{"formula": "CaAl2Se4", "sg": "I422", "xc": "r²SCAN+rVV10 shifted to the HSE06 gap", "energy at which direct absorption first reaches 1 per micrometre [eV]": 3.95, "calculated energy difference ΔE (absorption onset minus band gap) [eV]": 0.21, "energy at which direct absorption first reaches 10 per micrometre [eV]": 4.35, "direct-transition absorption coefficient α(589 nm) [per μm]": 0.00, "ideal solar cell efficiency for a 0.5 μm thick absorber with direct absorption only [%]": 0.1}
{"formula": "Rb4MnF6", "sg": "R-3c", "xc": "r²SCAN+U shifted to the HSE06 gap", "energy at which direct absorption first reaches 1 per micrometre [eV]": 6.33, "calculated energy difference ΔE (absorption onset minus band gap) [eV]": 1.67, "energy at which direct absorption first reaches 10 per micrometre [eV]": 8.26, "direct-transition absorption coefficient α(589 nm) [per μm]": 0.00, "ideal solar cell efficiency for a 0.5 μm thick absorber with direct absorption only [%]": 0.0}
{"formula": "bartelkeite (PbFeGe₃O₇(OH)₂·H₂O)", "xc": "r²SCAN+U shifted to the HSE06 gap", "energy at which direct absorption first reaches 1 per micrometre [eV]": 4.19, "calculated energy difference ΔE (absorption onset minus band gap) [eV]": 1.02, "energy at which direct absorption first reaches 10 per micrometre [eV]": 5.10, "direct-transition absorption coefficient α(589 nm) [per μm]": 0.00, "ideal solar cell efficiency for a 0.5 μm thick absorber with direct absorption only [%]": 0.4}
{"formula": "Rb₃Y₂InS₆", "sg": "C2/m, monoclinic", "xc": "r²SCAN+rVV10 shifted to the HSE06 gap", "energy at which direct absorption first reaches 1 per micrometre [eV]": 3.18, "calculated energy difference ΔE (absorption onset minus band gap) [eV]": 0.17, "energy at which direct absorption first reaches 10 per micrometre [eV]": 3.42, "direct-transition absorption coefficient α(589 nm) [per μm]": 0.00, "ideal solar cell efficiency for a 0.5 μm thick absorber with direct absorption only [%]": 2.8}